First-principles data

According to r2SCAN ΔSCF on r2SCAN+rVV10 geometries, an Al atom (bonded to 2 C and Cl, and to O of the surface) of intact adsorbed AlMe2Cl on α-cristobalite SiO2(101) with 4.9 Si-CH3 per nm² (coverage 0.61 per nm²) (remark: not checked against measurements) has an Al 2p3/2 core-level shift with respect to Al bound to 2 C and Cl in gaseous dimethylaluminum chloride of -2.01 eV, an initial-state part of the Al 2p3/2 shift (relative to Al bonded to 2 C and Cl in gaseous AlMe2Cl) of -1.04 eV and a final-state (screening) part of the Al 2p3/2 shift (relative to Al bonded to 2 C and Cl in gaseous AlMe2Cl) of -0.97 eV.

At the RPBE ΔSCF on r2SCAN+rVV10 geometries level, a surface Al atom (bonded to 6 Ni and 3 Al, and to O of the adsorbate; 0.1 Å above the adsorbate-free surface's top heavy atom; one of 3 alike) beside reacted O3 (split into 3 × O (on Al and Ni)) on clean NiAl(110) slab (adsorbate coverage of 1.08 per nm²) (remark: its lab check passed, but had no case like this; other products may be lower) shows a XPS chemical shift of Al 2p3/2 from the substrate component of 0.27 eV.

According to r2SCAN ΔSCF on r2SCAN+rVV10 geometries, a surface Al atom (bonded to 3 O, and to I of the adsorbate; 0.5 Å above the adsorbate-free surface's top heavy atom) beside reacted HfI4 (split into HfI3 (on Al and O) and I (on Al)) on clean (0001) face of Al2O3 in the alpha phase (adsorbate coverage of 0.73 per nm²) (remark: its lab check passed, but had no case like this; other products may be lower) has a XPS chemical shift of Al 2p3/2 from the substrate component of -0.91 eV, an Al 2p3/2 XPS shift due to initial-state effects, measured from the substrate's own peak of -0.91 eV and a screening component of the substrate-referenced aluminum 2p3/2 binding-energy shift of 0.00 eV.

According to RPBE ΔSCF on r2SCAN+rVV10 geometries, a surface Al atom (bonded to 6 Ru and 2 Al, and to W of the adsorbate; 0.3 Å below the adsorbate-free surface's top heavy atom) beside intact adsorbed WCl5 on clean RuAl(110) slab (adsorbate coverage of 1.00 per nm²) (remark: its lab check passed, but had no case like this; at best metastable, as a reacted form is lower) has a XPS chemical shift of Al 2p3/2 from the substrate component of -0.35 eV.

According to HSE06 ΔSCF on r2SCAN+rVV10 geometries, a surface Al atom (bonded to 3 N, and to F of the adsorbate; 0.1 Å above the adsorbate-free surface's top heavy atom) beside reacted HF (split into F (on Al) and H (on N)) on clean AlN(10-10) slab (adsorbate coverage of 1.08 per nm²) (remark: its lab check passed, but had no case like this; other products may be lower) has a XPS chemical shift of Al 2p3/2 from the substrate component of 0.69 eV.

According to r2SCAN ΔSCF on r2SCAN+rVV10 geometries, an Al atom (bonded to Cl, and to 3 Cu of the surface) of intact adsorbed AlCl on bare Cu(111) (coverage 1.14 per nm²) (remark: not checked against measurements) has a core-level Al 2p3/2 binding-energy shift (relative to Al bonded to Cl in gaseous aluminium monochloride, after adding the adsorbate-free surface's work function) of -3.78 eV, an initial-state part of the Al 2p3/2 shift (relative to Al bonded to Cl in gaseous aluminium monochloride, after adding the adsorbate-free surface's work function) of 0.47 eV and a final-state (screening) part of the Al 2p3/2 shift (relative to Al bonded to Cl in gaseous aluminium monochloride, after adding the adsorbate-free surface's work function) of -4.25 eV.

At the RPBE ΔSCF on r2SCAN+rVV10 geometries level, an Al atom (in C3H10AlN; bonded to H and N, and to Co and Si of the surface) of reacted AlH3(NMe3) (split into C3H11AlN (on Co and Si) and H (on Co)) on bare CoSi2(111), ending in a Si-Co-Si trilayer (coverage 0.91 per nm²) (remark: not checked against measurements; other products may be lower) shows a core-level Al 2p3/2 binding-energy shift (relative to Al bonded to 3 H and N in gaseous AlH3(NMe3), after adding the adsorbate-free surface's work function) of -0.07 eV.

According to HSE06 ΔSCF on r2SCAN+rVV10 geometries, an Al atom (in C2H7AlN; bonded to N and C, and to 3 N of the surface) of the adsorbed product of the step N-AlEt2* + NH3 → N-AlEt(NH2)* + C2H6 (earlier: AlEt3 monomer binds at N-H and loses Et as C2H6) on β-Si3N4(0001) termination carrying 6.0 NH2 + 6.0 NH per nm² (adsorbate coverage of 0.67 per nm²) (remark: not checked against measurements; the product may have lower forms) has a binding-energy shift of the Al 2p3/2 photoelectron peak relative to the Al site with 3 Al–C bonds in the gas-phase AlEt3 precursor of -1.98 eV.